Calculations on Ti in #191 ([0001] axis strained uniaxially by +1.5%) with DFT-PBEsol yield a N(E) within ~0.2 eV of E<sub>F</sub> of 0.993 states/eV per atom, a mean Fermi velocity ⟨v<sub>F</sub>⟩ of 2.417 10⁵ m/s, a strain-induced change in total energy of 2.649 meV/atom and a uniaxial stress (tension positive) of 3.433 GPa.

With optPBE-vdW, we obtain for YZr<sub>3</sub> in #194 a N(E) within ~0.2 eV of E<sub>F</sub> of 0.955 states/eV per atom.

Calculations on Zr4CN3 in P-3m1 with r2SCAN+SOC yield a N(E) within ~0.2 eV of E<sub>F</sub> of 0.259 states/eV per atom.

Calculations on YAg in P63/mmc with DFT-PBEsol yield a N(E) within ~0.2 eV of E<sub>F</sub> of 0.921 states/eV per atom, an isotropic shear modulus μ (Hill approximation) of 8.36 GPa, an isotropic Young's modulus in the Voigt–Reuss–Hill (VRH) scheme of 24.01 GPa, a single-crystal elastic constant C11 of 64.19 GPa, a single-crystal elastic constant C12 of 62.17 GPa and a single-crystal elastic constant C13 of 61.81 GPa.

Calculations on CaNi3ZnAl in P2/m (-0.5% uniaxial strain along [100]) with DFT (r2SCAN) yield a N(E) within ~0.2 eV of E<sub>F</sub> of 0.536 states/eV per atom, a strain-induced change in total energy of 0.165 meV/atom and a uniaxial stress (tension positive) of -0.707 GPa.

Calculations on W<sub>5</sub>TiAl<sub>2</sub> in #115 with optB88-vdW yield a N(E) within ~0.2 eV of E<sub>F</sub> of 0.500 states/eV per atom.

With TPSS, we obtain for Nb<sub>3</sub>Au in #123 a N(E) within ~0.2 eV of E<sub>F</sub> of 0.949 states/eV per atom and a mean Fermi velocity ⟨v<sub>F</sub>⟩ of 3.650 10⁵ m/s.

Calculations on V3Pd4 in P6/mmm with vdW-DF-cx yield a N(E) within ~0.2 eV of E<sub>F</sub> of 0.857 states/eV per atom.

With AM05, we obtain for T′-La<sub>2</sub>CuO<sub>4</sub> in #139 ((110) in-plane biaxial strain of +3%) a N(E) within ~0.2 eV of E<sub>F</sub> of 0.137 states/eV per atom.

Calculations on SbGa<sub>3</sub>P<sub>3</sub>As in #160 with hybrid DFT (HSE06) yield a N(E) within ~0.2 eV of E<sub>F</sub> of 0.228 states/eV per atom.

With DFT (r2SCAN), we obtain for TiCo<sub>2</sub>Pt in #123 (ε<sub>biax</sub> = -2.25% in the (001) plane, all other strains zero) (remark: doubtful) a N(E) within ~0.2 eV of E<sub>F</sub> of 0.517 states/eV per atom, a mean Fermi velocity ⟨v<sub>F</sub>⟩ of 3.151 10⁵ m/s, a spin polarisation in the vicinity of the Fermi level of -89.51 %, a largest single-site spin moment (m<sub>max</sub>) of 1.355 μ_B, a strain-induced change in total energy of 21.92 meV/atom and a ⟨σ<sub>∥</sub>⟩ (tension positive) of -12.85 GPa.

With DFT-PBEsol, we obtain for VPd<sub>2</sub>Au in #123 ([100] axis strained uniaxially by +1.5%) a N(E) within ~0.2 eV of E<sub>F</sub> of 0.854 states/eV per atom, a mean Fermi velocity ⟨v<sub>F</sub>⟩ of 4.176 10⁵ m/s, a strain-induced change in total energy of 2.493 meV/atom and a uniaxial stress (tension positive) of 3.374 GPa.

With DFT-PBEsol, we obtain for L12 Pt3Sn in Pm-3m (+0.5% biaxial strain in the (111) plane) a N(E) within ~0.2 eV of E<sub>F</sub> of 0.311 states/eV per atom, a mean Fermi velocity ⟨v<sub>F</sub>⟩ of 3.087 10⁵ m/s, a strain-induced change in total energy of 0.841 meV/atom and a ⟨σ<sub>∥</sub>⟩ (tension positive) of 1.629 GPa.

Calculations on ScTiAuGa in #99 (lattice parameters set to ScTiIrGa values) with DFT-PBEsol yield a N(E) within ~0.2 eV of E<sub>F</sub> of 0.882 states/eV per atom, a mean Fermi velocity ⟨v<sub>F</sub>⟩ of 2.929 10⁵ m/s, an orientationally averaged unscreened plasma frequency of 3.962 eV, a basal-plane Drude plasma energy ħω_p of 4.267 eV, an unscreened plasma frequency along c of 3.268 eV and a directionally averaged resistivity–mean free path product of 11.41 10⁻¹⁶ Ω m².

With MS2, we obtain for W<sub>2</sub>Ru<sub>3</sub>Pt<sub>3</sub> in #187 a N(E) within ~0.2 eV of E<sub>F</sub> of 0.637 states/eV per atom.

Calculations on BaSi2 in P6/mmm (+0.5% uniaxial strain along [11-20]) with AM05 yield a N(E) within ~0.2 eV of E<sub>F</sub> of 0.582 states/eV per atom, a mean Fermi velocity ⟨v<sub>F</sub>⟩ of 5.530 10⁵ m/s, a strain-induced change in total energy of 0.070 meV/atom and a uniaxial stress (tension positive) of 0.160 GPa.

With revTPSS, we obtain for WP2 in C2/m (+1.5% uniaxial strain along [100]) a N(E) within ~0.2 eV of E<sub>F</sub> of 0.302 states/eV per atom.

With DFT-PBEsol, we obtain for Lu<sub>4</sub>Au<sub>3</sub>Li in #123 (lattice parameters set to Y<sub>4</sub>Au<sub>3</sub>Li values) a N(E) within ~0.2 eV of E<sub>F</sub> of 0.535 states/eV per atom.

Calculations on SrCuAsF in #129 (+3.38% shear deformation between [100] and [001]) with DFT (LDA) yield a N(E) within ~0.2 eV of E<sub>F</sub> of 0.380 states/eV per atom.

With SCAN+rVV10, we obtain for CaCuGaAl<sub>2</sub> in #107 a N(E) within ~0.2 eV of E<sub>F</sub> of 0.318 states/eV per atom.

Calculations on Sr<sub>2</sub>Zn<sub>2</sub>GeSn in #187 with SCAN+rVV10 yield a N(E) within ~0.2 eV of E<sub>F</sub> of 0.251 states/eV per atom.

With HISS, we obtain for NbTiC in P4/nmm a N(E) within ~0.2 eV of E<sub>F</sub> of 0.419 states/eV per atom.

Calculations on hexagonal WC in #187 ([0001] axis strained uniaxially by +1.6%) with DFT (r2SCAN) yield a N(E) within ~0.2 eV of E<sub>F</sub> of 0.122 states/eV per atom, a strain-induced change in total energy of 7.560 meV/atom and a uniaxial stress (tension positive) of 14.35 GPa.

Calculations on Zr<sub>4</sub>In<sub>2</sub>BO in #164 with hybrid DFT (HSE06) yield a N(E) within ~0.2 eV of E<sub>F</sub> of 0.455 states/eV per atom.